Simulation summary

- TaAu₅ [C2/m]: DFT-r2SCAN reflectance trough wavelength 410 nm, dip reflectivity R_dip 44 %
- Rh₂MnGe [P4/mmm]: DFT-r2SCAN reflectance trough wavelength 570 nm, dip reflectivity R_dip 44 %
- NiRhZn₄ [C2/m]: DFT-r2SCAN reflectance trough wavelength 420 nm, dip reflectivity R_dip 43 %
- Mn₅PdS₈ [F-43m]: DFT-r2SCAN reflectance trough wavelength 550 nm, dip reflectivity R_dip 31 %
- LuAuIn [P-62m]: DFT-r2SCAN reflectance trough wavelength 430 nm, dip reflectivity R_dip 46 %
- Sc₂MgNi₂ [Immm]: DFT-r2SCAN reflectance trough wavelength 480 nm, dip reflectivity R_dip 48 %
- SrNi₂Ge [P6₃/mmc]: DFT-r2SCAN reflectance trough wavelength 560 nm, dip reflectivity R_dip 42 %
- Mg₂SbN [P6₃/mmc]: DFT-r2SCAN reflectance trough wavelength 680 nm, dip reflectivity R_dip 36 %
- Sr₃Ir₂C [C2/c]: DFT-r2SCAN reflectance trough wavelength 490 nm, dip reflectivity R_dip 37 %
- Rh₅IrZn₆ [Cmmm]: DFT-r2SCAN reflectance trough wavelength 590 nm, dip reflectivity R_dip 43 %
- TaFeRuGe [F-43m]: DFT-r2SCAN reflectance trough wavelength 700 nm, dip reflectivity R_dip 45 %
- Mg₄AlB₁₀ [P6/mmm]: DFT-r2SCAN reflectance trough wavelength 540 nm, dip reflectivity R_dip 40 %
- SrCaRh₂Zn [Imm2]: DFT-r2SCAN reflectance trough wavelength 460 nm, dip reflectivity R_dip 42 %
- SrAu2Bi4 [Cmmm]: r2SCAN+rVV10 reflectance trough wavelength 420 nm, dip reflectivity R_dip 50 %
- Ti₁₀Ge₃As₃ [P-62m]: DFT-r2SCAN reflectance trough wavelength 600 nm, dip reflectivity R_dip 48 %
- HfPd₂Au₄ [C2/m]: DFT-r2SCAN reflectance trough wavelength 410 nm, dip reflectivity R_dip 48 %
- CaNiPaS₄ [P2₁/m]: DFT-r2SCAN reflectance trough wavelength 420 nm, dip reflectivity R_dip 23 %
- MgPt₂In [P4/mmm]: DFT-r2SCAN reflectance trough wavelength 510 nm, dip reflectivity R_dip 50 %
- SrPb₂PtO₆ [P2₁/c]: DFT-r2SCAN reflectance trough wavelength 620 nm, dip reflectivity R_dip 14 %
- Y₆IrAg₅ [Cmmm]: DFT-r2SCAN reflectance trough wavelength 400 nm, dip reflectivity R_dip 31 %
- CaNiSn [Pnma]: DFT-r2SCAN reflectance trough wavelength 620 nm, dip reflectivity R_dip 39 %
- Th₃Al₂ [P4/mbm]: DFT-r2SCAN reflectance trough wavelength 580 nm, dip reflectivity R_dip 67 %
- Sc4HfGa5 [P4/mmm]: DFT-r2SCAN reflectance trough wavelength 610 nm, dip reflectivity R_dip 47 %
- LaSbAs₂ [Cm]: r2SCAN+rVV10 reflectance trough wavelength 400 nm, dip reflectivity R_dip 47 %
- Ti₉ZnIn₂ [P4/mmm]: DFT-r2SCAN reflectance trough wavelength 470 nm, dip reflectivity R_dip 48 %
- Zr5Si2Bi2 [Cmce]: DFT-r2SCAN reflectance trough wavelength 450 nm, dip reflectivity R_dip 41 %
- Y₅SiTe₅ [C2/m]: r2SCAN+rVV10 reflectance trough wavelength 600 nm, dip reflectivity R_dip 27 %
- V₁₃Rh₃ [Amm2]: DFT-r2SCAN reflectance trough wavelength 450 nm, dip reflectivity R_dip 57 %
- Ru5AuAl6 [Immm]: DFT-r2SCAN reflectance trough wavelength 660 nm, dip reflectivity R_dip 35 %
- Y₄Ru₃Rh [Pmmm]: DFT-r2SCAN reflectance trough wavelength 420 nm, dip reflectivity R_dip 35 %
- Sr₄Zn₃Sb₈ [I-42m]: r2SCAN+rVV10 reflectance trough wavelength 560 nm, dip reflectivity R_dip 22 %
- CaMgPd₄Sn₂ [R-3m]: DFT-r2SCAN reflectance trough wavelength 400 nm, dip reflectivity R_dip 36 %